Simulation summary

We ran a mean-field microkinetic model on RPBE//rev-vdW-DF2 (worse than guessing on published processes) on thermal ALD of Mo on Mo(110) from MoH2(EtCp)2, then chd (doses: 10 Pa for 2 s then 100 Pa for 10 s, with 5 s purges, chd: 1,3-cyclohexadiene) (remark: this model missed its lab check; the precursor already loosens a ligand as it lands; the model has no sink for the precursor's carbon, so any that stays limits growth; no growth of Mo, with solid C favoured; that may be false, as this functional puts deposition too far uphill; the precursor alone deposits more if its residues can form a compound) and found that its net Mo gain per ALD cycle at a substrate temperature of 300 °C is 0.00 atoms/nm² and its net Mo gain per ALD cycle at a substrate temperature of 400 °C is 0.00 atoms/nm².